With r²SCAN, we obtain for the Sb2O5 (100) surface (C2/c) a surface energy of 1.0 J/m².
Calculations on the W2La2O9 (10-1) surface (P-1) with r²SCAN yield a surface energy of 0.6 J/m².
Calculations on the AlCu3Se4 (111) surface (I-42m) with r2SCAN+rVV10 yield a surface energy of 0.7 J/m².
With r²SCAN, we obtain for the ScBaCl5 (11-1) surface (C2/c) (remark: perhaps lowered by a distortion) a surface energy of 0.1 J/m².